{"formula": "In3NP2", "sg": "P3m1", "xc": "r2SCAN+D4", "formation energy [eV/atom]": -0.12}
{"formula": "CdHgZn3S5(11-20) surface", "sg": "R3m", "case": "t_film = 3.9 Å", "xc": "GGA-PBEsol", "mean distance to the nearest neighbour [Å]": 2.306, "distance between the film's outermost nuclei [Å]": 2.684, "shortest distance between two atoms [Å]": 2.238}